DFT results

orthorhombic Bi2GeO5 (space group No. 36) was studied in PBEsol, where its bulk modulus B_0 equals 73 GPa.